## MgZrO3 (R-3)
HSE06, of the electrons alone, at long wavelengths results
birefringence: 0.138
optical index n: 1.918

## Mg2TeSe (R3m)
r2SCAN, of the electrons alone, at long wavelengths results
birefringence: 0.005
optical index n: 2.161

## Bi3In5Se12 (Ia-3d)
HSE06+D3, of the electrons alone, at long wavelengths results
birefringence: 0.000
optical index n: 3.257

## lithium orthotitanate (#63)
r2SCAN, of the electrons alone, at long wavelengths results
birefringence: 0.057
optical index n: 1.762

## Y3GaO6 (#36)
r2SCAN, of the electrons alone, at long wavelengths results
birefringence: 0.039
optical index n: 1.962

## LiBi3O6 (#146)
r2SCANh, of the electrons alone, at long wavelengths results
birefringence: 0.071
optical index n: 2.247

## alpha-La(IO3)3
r2SCAN, of the electrons alone, at long wavelengths results
birefringence: 0.090
optical index n: 1.992

## InCr3Tc2Se8 (R-3m)
PBEsol+U, of the electrons alone, at long wavelengths results
birefringence: 0.201
optical index n: 4.774